First-principles data

PBEsol on r2SCAN geometries predicts that one impact of a neutral 25 eV Ar atom on Br/Si(100)-(2×1) (two Br per dimer, one on each atom) (incident along the normal, on a line that passes 0.93 Å from Br 2.1 Å above the top and 0.70 Å from Si at the top, slab at 0 K) (remark: not checked against measurements; one trajectory, not a mean) has a ΔE from the pre-impact slab and free projectile to the relaxed slab and everything that left it, at rest of 5.33 eV.
r2SCAN+rVV10 on r2SCAN geometries predicts that one impact of a neutral 25 eV Ar atom on bare Si0.5Ge0.5(100)-p(2×2) with asymmetric dimers (incident along the normal, aimed at a point 0.1 Å from the highest atom, which is Ge, on a line that passes 0.09 Å from Ge at the top and 1.84 Å from Ge 1.7 Å below the top, slab at 0 K) (remark: not checked against measurements; a longer run might end differently; one trajectory, not a mean) has a ΔE from the pre-impact slab and free projectile to the relaxed slab and everything that left it, at rest of 3.07 eV.
RPBE on r2SCAN geometries gives one impact of a neutral 50 eV Ar atom on fluorinated monoclinic HfO2(-111) at a coverage of 18.3 F nm⁻² (incident along the normal, aimed at a point 0.1 Å from the middle of the widest gap between the top atoms, on a line that passes 1.73 Å from F 1.0 Å above the top and 1.85 Å from F 0.3 Å above the top, slab at 0 K) (remark: not checked against measurements; a longer run might end differently; one trajectory, not a mean; too near zero to tell its sign) a ΔE from the pre-impact slab and free projectile to the relaxed slab and everything that left it, at rest of -0.02 eV.
DFT-r2SCAN predicts that one impact of a neutral 35 eV Ar atom on rearranged form of amorphous SiO2 with F (incident along the normal, on a line that passes 0.56 Å from F 1.4 Å below the top and 0.92 Å from Si 2.3 Å below the top, slab at 0 K) (remark: not checked against measurements; one trajectory, not a mean; a learned potential made the glass) has a ΔE from the pre-impact slab and free projectile to the relaxed slab and everything that left it, at rest of 10.51 eV.
RPBE on r2SCAN geometries predicts that one impact of a neutral 5 eV Cl atom on bare Cu(111) surface (incident along the normal, aimed at a point 0.1 Å from the highest Cu atom, on a line that passes 0.10 Å from Cu at the top and 1.36 Å from Cu 2.1 Å below the top, slab at 0 K) (remark: not checked against measurements; one trajectory, not a mean) has a lasting energy change (of the relaxed slab holding the Cl and whatever left it, at rest, over the untouched slab and the free projectile) of -3.00 eV.